With r2SCAN, we obtain for the N-C pair (N_O–C_O) in bixbyite In2O3 [Ia-3, no. 206] (charge +3) (remark: such values missed their lab check, which had only other elements) an initial-state ΔBE(In 3d) vs. defect-free crystal (single atom at r = 1.2 Å from defect center) of 1.47 eV, an initial-state ΔBE(In 3d) vs. defect-free crystal (single atom at r = 2.7 Å from defect center) of 1.12 eV, an initial-state ΔBE(In 3d) vs. defect-free crystal (single atom at r = 3.4 Å from defect center) of 1.21 eV, an initial-state ΔBE(In 3d) vs. defect-free crystal (single atom at r = 3.6 Å from defect center) of 1.03 eV, an In 3d binding energy shift from the defect-free crystal in the initial-state approximation, for one atom 4.0 Å from the defect centre (lower value of 2 site types at this distance) of 1.14 eV and an initial-state ΔEB(In 3d) w.r.t. perfect crystal (one atom at r = 4.0 Å from defect center, higher-valued of 2 site types at this r) of 1.31 eV. Calculations on the H-O pair (H_i–O_P) in zincblende InP (charge +2) with r2SCAN (remark: such values missed their lab check, which had only other elements; one k-point can split like atoms by about 0.3 eV) yield a mean initial-state In 3d binding energy shift of 2 atoms at 2.4 Å from the defect centre, relative to the pristine crystal of 0.93 eV, an initial-state ΔBE(In 3d) vs. defect-free crystal (single atom at r = 2.9 Å from defect center) of 1.16 eV, a mean initial-state P 2p binding energy shift of 2 atoms at 3.3 Å from the defect centre, relative to the pristine crystal of 0.43 eV, an initial-state ΔBE(P 2p) vs. defect-free crystal (single atom at r = 3.4 Å from defect center) of 0.64 eV, an initial-state ΔBE(In 3d) vs. defect-free crystal (single atom at r = 3.9 Å from defect center) of 0.35 eV and a mean initial-state In 3d binding energy shift of 2 atoms at 4.0 Å from the defect centre, relative to the pristine crystal of 0.43 eV. With r2SCAN, we obtain for a gallium–arsenic divacancy (Vac_Ga–Vac_As) in CuAu-I ordered InGaAs2 (In and Ga in alternate (001) planes (the real alloy is mostly random), charge 0) (remark: such values missed their lab check, which had only other elements; one k-point can split like atoms by about 0.3 eV) a mean initial-state In 3d binding energy shift of 2 atoms at 3.7 Å from the defect centre, relative to the pristine crystal of 0.76 eV, an initial-state ΔBE(Ga 2p) vs. defect-free crystal (single atom at r = 3.8 Å from defect center) of 0.55 eV, an initial-state ΔBE(In 3d) vs. defect-free crystal (single atom at r = 4.2 Å from defect center) of -0.16 eV, a mean initial-state In 3d binding energy shift of 3 atoms at 4.3 Å from the defect centre, relative to the pristine crystal of -0.18 eV, a mean initial-state Ga 2p binding energy shift of 2 atoms at 4.3 Å from the defect centre, relative to the pristine crystal of -0.25 eV and a mean initial-state In 3d binding energy shift of 2 atoms at 5.1 Å from the defect centre, relative to the pristine crystal of -0.24 eV.